DFT results

* silver(II) fluorosulfate (AgS2O6F2) (P21/c): r2SCAN+rVV10 crystal density 3.24 g/cm3, decomposition energy (negative if stable) -16 meV/atom, cohesive energy 3.91 eV per atom
* Sc3In6Zr6CTe18 (Cm), non-spin-polarized: r2SCAN+rVV10 crystal density 5.91 g/cm3, cohesive energy 4.25 eV per atom, Fermi-level density of states 0.308 per eV per atom
* NdNi2As2 (I4/mmm): r2SCAN meta-GGA crystal density 8.22 g/cm3, decomposition energy (negative if stable) 24 meV/atom, Fermi-level density of states 0.37 per eV per atom
* Cs2SeS (Imm2): r2SCAN meta-GGA crystal density 3.39 g/cm3, decomposition energy (negative if stable) 13 meV/atom, cohesive energy 2.84 eV per atom
* NaZn2GaSe4 (I-4): r2SCAN+rVV10 crystal density 4.61 g/cm3, decomposition energy (negative if stable) 73 meV/atom, cohesive energy 3.13 eV per atom
* ScMn4Al8 (I4/mmm): r2SCAN meta-GGA crystal density 4.10 g/cm3, decomposition energy (negative if stable) 17 meV/atom, cohesive energy 3.86 eV per atom, Fermi-level density of states 0.27 per eV per atom
* Nb2Te2S (P21/m): r2SCAN meta-GGA crystal density 6.80 g/cm3, decomposition energy (negative if stable) 37 meV/atom, cohesive energy 4.85 eV per atom, Fermi-level density of states 0.37 per eV per atom
* Ca2MgCu2 (C2/c): r2SCAN meta-GGA crystal density 3.33 g/cm3, decomposition energy (negative if stable) 15 meV/atom, cohesive energy 2.84 eV per atom, Fermi-level density of states 0.53 per eV per atom
* LiIrZn2 (Fm-3m): r2SCAN meta-GGA crystal density 10.26 g/cm3, decomposition energy (negative if stable) -43 meV/atom, cohesive energy 3.28 eV per atom, Fermi-level density of states 0.26 per eV per atom
* MgPt15 (Im-3m), non-spin-polarized: r2SCAN meta-GGA crystal density 20.07 g/cm3, cohesive energy 5.56 eV per atom, Fermi-level density of states 1.576 per eV per atom
* LaScAl4 (R-3m): r2SCAN+rVV10 crystal density 3.99 g/cm3, decomposition energy (negative if stable) 54 meV/atom, cohesive energy 4.39 eV per atom, Fermi-level density of states 0.66 per eV per atom
* Sc9Mg3O2 (P-3m1): r2SCAN meta-GGA crystal density 3.04 g/cm3, decomposition energy (negative if stable) 36 meV/atom, cohesive energy 4.28 eV per atom, Fermi-level density of states 0.83 per eV per atom
* Zr2ZnAl3 (Cmmm): r2SCAN meta-GGA crystal density 5.11 g/cm3, decomposition energy (negative if stable) 85 meV/atom, cohesive energy 4.43 eV per atom, Fermi-level density of states 0.44 per eV per atom
* MnNbO4 (P-1): r2SCAN meta-GGA crystal density 5.33 g/cm3, decomposition energy (negative if stable) 8 meV/atom, cohesive energy 6.07 eV per atom; vs experiment: MnNbO4 (rutile, P42/mnm): density = 5.02 g/cm³ (293 K, pycnometry)
* Pb2Bi2Po2S3 (P-3m1): optB86b-vdW crystal density 8.28 g/cm3, decomposition energy (negative if stable) 1 meV/atom
* Ge4Se3S (P-1): r2SCAN+rVV10 crystal density 5.04 g/cm3, decomposition energy (negative if stable) 31 meV/atom, cohesive energy 3.65 eV per atom
* AgZn2InO4 (I-42m): r2SCAN meta-GGA crystal density 6.30 g/cm3, decomposition energy (negative if stable) 156 meV/atom, cohesive energy 3.73 eV per atom
* AlB2-type TaB2 (P6/mmm): r2SCAN+rVV10 crystal density 12.36 g/cm3, decomposition energy (negative if stable) 58 meV/atom, cohesive energy 7.68 eV per atom, Fermi-level density of states 0.31 per eV per atom; vs experiment: density = 12.6 g/cm³ (298 K), cohesive energy = 7.37 eV per atom (hexagonal, atomization energy from thermochemical data at 298 K)
* Ag2HgGeTe2Se2 (C2): r2SCAN+rVV10 crystal density 6.61 g/cm3, decomposition energy (negative if stable) 32 meV/atom, cohesive energy 2.85 eV per atom
* FeGa35N36 (P3m1): r2SCAN meta-GGA crystal density 6.08 g/cm3, decomposition energy (negative if stable) 8 meV/atom, cohesive energy 4.47 eV per atom
* Ba2La2Se5 (Cmce): r2SCAN+rVV10 crystal density 5.79 g/cm3, decomposition energy (negative if stable) 6 meV/atom, cohesive energy 5.32 eV per atom
* Sr4LaFe4CrO15 (Cm): r2SCAN meta-GGA crystal density 5.91 g/cm3, decomposition energy (negative if stable) 21 meV/atom, cohesive energy 5.51 eV per atom, Fermi-level density of states 0.14 per eV per atom
* La2Ir5B4 (Fmmm): r2SCAN meta-GGA crystal density 13.36 g/cm3, decomposition energy (negative if stable) -15 meV/atom, cohesive energy 7.01 eV per atom, Fermi-level density of states 0.26 per eV per atom
* Mn5Co (Cmmm): r2SCAN meta-GGA crystal density 6.79 g/cm3, decomposition energy (negative if stable) 59 meV/atom, cohesive energy 3.53 eV per atom, Fermi-level density of states 0.62 per eV per atom
* YIn11Mo12O48 (Cmmm): r2SCAN+U crystal density 6.22 g/cm3, decomposition energy (negative if stable) 21 meV/atom
* BaCa2(CO3)2F2 (Cmcm): r2SCAN+rVV10 crystal density 3.70 g/cm3, decomposition energy (negative if stable) -3 meV/atom, cohesive energy 6.04 eV per atom; vs experiment: density = 3.62 g/cm³ (podlesnoite)
* CdInSbTe (Pmn21): r2SCAN meta-GGA crystal density 5.61 g/cm3, decomposition energy (negative if stable) 16 meV/atom, cohesive energy 2.46 eV per atom
* Y15NiGe16O56 (Cm): r2SCAN meta-GGA crystal density 5.92 g/cm3, decomposition energy (negative if stable) 14 meV/atom, cohesive energy 6.02 eV per atom
* Ag2CuSbS4 (I-42m): r2SCAN+rVV10 crystal density 4.99 g/cm3, decomposition energy (negative if stable) 48 meV/atom, cohesive energy 3.38 eV per atom
* VMoB2 (Amm2): r2SCAN+rVV10 crystal density 7.27 g/cm3, decomposition energy (negative if stable) -10 meV/atom, cohesive energy 6.61 eV per atom, Fermi-level density of states 0.44 per eV per atom
* Zn(C4H6N2)(HPO3) (P21/c): r2SCAN+rVV10 crystal density 2.00 g/cm3, decomposition energy (negative if stable) 180 meV/atom, cohesive energy 4.55 eV per atom
* Pr2GeS (P4/mmm): r2SCAN meta-GGA crystal density 5.99 g/cm3, decomposition energy (negative if stable) -15 meV/atom, Fermi-level density of states 0.20 per eV per atom